- ScCrO3 [Pnma]: r2SCAN+U+rVV10, without spin-orbit coupling, over all directions mean electron mass 1.73 m_e
- Ti(CO3)2 [P21/c]: DFT (r2SCAN) mean electron mass 1.01 m_e